First-principles data

- KTlBr2 (P-3m1): PBEsol lattice constant a 4.533 Å, lattice constant c 7.953 Å, density 4.731 g/cm³, mean distance to the nearest neighbour 3.280 Å
- BiNbS2Se2, sheet: PBEsol lattice constant a 3.676 Å, lattice constant b 6.884 Å, mean distance to the nearest neighbour 2.516 Å, height between the outermost atoms 3.137 Å, shortest distance from Se to its first shell of neighbours 2.676 Å, longest distance from Se to its first shell of neighbours 2.821 Å
- germanium(II) selenide (GeSe), two-dimensional (2D) nanosheet: PBEsol lattice constant a 3.939 Å, lattice constant b 4.057 Å, mean distance to the nearest neighbour 2.508 Å, height between the outermost atoms 2.650 Å, shortest distance from Ge to its first shell of neighbours 2.508 Å, longest distance from Ge to its first shell of neighbours 3.006 Å
- SbCoO3 (P4mm), P = 6 GPa: PBEsol lattice constant a 3.618 Å, lattice constant c 3.986 Å, density 7.277 g/cm³, mean distance to the nearest neighbour 1.916 Å
- TiNbAlC (P-6m2), uniaxial [0001] strain of +2%: PBEsol lattice constant a 3.039 Å, lattice constant c 14.07 Å, density 5.303 g/cm³, mean distance to the nearest neighbour 2.314 Å, shortest distance from Al to its first shell of neighbours 2.896 Å, longest distance from Al to its first shell of neighbours 3.039 Å
- CuHg3 (Pm-3m): PBEsol lattice constant a 4.249 Å, density 14.40 g/cm³, mean distance to the nearest neighbour 3.005 Å, shortest distance from Hg to another atom 3.005 Å
- GST225 (Ge2Sb2Te5) (Cm): PBEsol lattice constant a 13.36 Å, lattice constant b 6.010 Å, lattice constant c 9.436 Å, density 6.333 g/cm³, mean distance to the nearest neighbour 2.849 Å, β of the conventional cell 134.7 °; vs lab value: Ge2Sb2Te5 (trigonal, P-3m1): density 6.35 g/cm³ (single crystal, X-ray density)
- Pb2ZrHfO6 (P4mm): PBE lattice constant a 4.155 Å, lattice constant c 8.534 Å, density 8.792 g/cm³, mean distance to the nearest neighbour 2.153 Å, shortest distance from O to its first shell of neighbours 1.979 Å, longest distance from O to its first shell of neighbours 2.253 Å